Computed values

Task: estimate the r²SCAN+rVV10 result for a sheet of CdCl2 [R-3m] (2 layers).
Answer: electron affinity χ 3.92 eV

Q: What does PBE+D3(BJ) give for a 2D slab of SnMoS4 [C2/m] (2 layers)?
A: The density of states N(E) averaged over approximately EF ± 0.2 eV is 0.355 states/eV per atom.

Task: estimate the PBE result for Hg2STe(11-20) surface [R3m] (4.3 Å film).
Answer: surface energy γ 0.05 J/m^2

Q: What does r2SCAN give for In(10-10) surface [P63/mmc] (8.6 Å film)?
A: The electron work function is 3.92 eV.
In experiments on In (I4/mmm), the work function is 4.02 eV.

Q: What does TPSS give for CoNiSi4 [P4/mmm]?
A: The density of states N(E) averaged over approximately EF ± 0.4 eV is 0.188 states/eV per atom.

Task: estimate the rev-vdW-DF2 result for a 2D slab of Ge2SSe [P21/m] (2 layers).
Answer: cleavage energy Ecl 0.55 J/m^2

Q: What does PBEsol give for the (0 0 1) surface plane of ordoñezite (ZnSb2O6) (18.7 Å film)?
A: The electron affinity χ is 6.44 eV.

Task: estimate the PET-OMat-S (machine-learned potential) result for Co2SiGe [P4/mmm].
Answer: atomic volume 11.7 Å³/atom

Task: estimate the PBE0 result for the (110) surface of rutile MgF2 [P42/mnm] (9.8 Å film).
Answer: ionization energy 10.77 eV

Q: What does HSE06@PBE give for the (010) surface of Be2CdZnTe3Se [Cm] (6.2 Å film)?
A: The calculated minimum direct energy gap is 2.502 eV.

Q: What does PBE give for a neutral Ge vacancy in SiGeO4 [Cmmm] (24-atom cell, from the pure elements)?
A: The defect formation enthalpy ΔHf is 10.33 eV.

Q: What does r²SCAN+D3(BJ) give for Li3Si2 [P4/mbm]?
A: The calculated electronic band gap is 0.00 eV.

Q: What does PBE give for Rb4PdPtC4 [C2/m]?
A: The calculated minimum direct energy gap is 1.315 eV.

Q: What does PBE+D3(BJ) give for a sheet of CdGeI6 [P312] (2 layers)?
A: The ionization energy is 6.00 eV.

Q: What does PET-OMat-S (machine-learned potential) give for MgCd2Zn2CoO6 [Cm]?
A: The B0 is 110 GPa.

Q: What does r2SCAN give for Mg2Cd2HgTeSe4(1 0 0) surface [C2] (19.4 Å film) (remark: doubtful: the cells may differ in a second way, such as a distortion that only some of them made, so their differences needn't come from the stated change)?
A: The minimum atomic pair distance r_min is 2.414 Å.

Q: What does PBE give for Ga2Al2NP3 [Pm]?
A: The atomic volume is 18.3 Å³/atom.

Q: What does HSE06@PBE give for a 2D slab of Bi2Te3 [R-3m] (1 layer)?
A: The electron affinity χ is 4.12 eV.
Experiment gives Bi2Te3 (R-3m) an electron affinity of 5.2 eV.

Task: estimate the r²SCAN+D3(BJ) result for a sheet of Sn2S3Se [C2/m] (1 layer) (remark: doubtful).
Answer: ionization energy 6.74 eV

Task: estimate the PBE result for an O-on-N substitution (site 3 of 8) in Ge3Si3N8 [Pm] (1 in 16).
Answer: calculated widest gap in the density of states around EF 2.834 eV and calculated occupied-unoccupied gap 0.000 eV

Q: What does PBE give for a (10-10) thin film of Ru (about 9 Å thick)?
A: The electron work function is 4.75 eV.

Q: What does PBEsol give for In2GaAs2Sb(0 1 0) surface [Cm] (6.4 Å film)?
A: The electron affinity χ is 4.59 eV.

Q: What does PET-OMAD-S+D3(BJ) (machine-learned potential) give for CsPbBr2Cl [P4/mmm] (remark: doubtful: the cell and its end members may not have kept one structure)?
A: The energy of mixing ΔE_mix (reference states: CsPbBr3 and CsPbCl3, both in space group Pm-3m) is 0.747 meV atom⁻¹.

Q: What does PBE give for Li2CS3 [C2/c] (remark: doubtful: it includes the strain energy of another functional's geometry)?
A: The formation enthalpy is -0.52 eV per atom.

Task: estimate the EAM (force field) result for CoAgCu2 [P-6m2].
Answer: polycrystalline shear modulus in the Voigt-Reuss-Hill approximation 30.90 GPa, Young's modulus E in the Hill approximation 85.43 GPa, c11 165.7 GPa, c12 112.1 GPa, c13 84.84 GPa and c33 194.6 GPa

Q: What does rev-vdW-DF2 give for GeBiSbTe4 [R3m]?
A: The harmonic mean of the directional hole effective masses is 0.065 m0.

Q: What does PBE+D3(BJ) give for Te substituting for As (site 2 of 2) in In6P3As2Sb [P3m1] (1 in 6) (remark: doubtful: it includes the strain energy of another functional's geometry)?
A: The substitution energy is 0.33 eV.

Task: estimate the PBE+D3(BJ) result for a 2D slab of Bi4S3Te3 [C2/m] (2 layers).
Answer: electron affinity χ 4.78 eV

Task: estimate the PBE result for a neutral Si interstitial in GeSi2N4 [I-42d] (28-atom cell).
Answer: largest host-atom relaxation distance 0.581 Å

Task: estimate the PBE result for ScV2N2Br(11-20) surface [P-6m2] (4.7 Å film).
Answer: density of states N(E) averaged over approximately EF ± 0.2 eV 0.664 states/eV per atom

Task: estimate the PBEsol result for Cd substituting for Zn in L12 NbZn3 [Pm-3m] (1 in 24).
Answer: density of states N(E) averaged over approximately EF ± 0.4 eV 0.360 states/eV per atom

Task: estimate the HSE06@PBE result for β-Ge3N4(0001) surface [P63/m] (6.2 Å film).
Answer: calculated minimum direct energy gap 2.304 eV